DFT results

Task: estimate the r2SCAN+rVV10 result for initially bare Pt(110), after adsorbing 6.9 Cl per nm² (0.87 nm² cell) (remark: from a provisional projection; its electronic state is in doubt; r2SCAN+rVV10's magnetism here may be an artefact).
Answer: mean ICOHP of the intact back bonds to Pt before the modification (surface Pt bonded to 1 Cl of the added atoms) -1.25 eV and mean ICOHP of the intact back bonds to Pt after the modification (surface Pt bonded to 1 Cl of the added atoms) -1.15 eV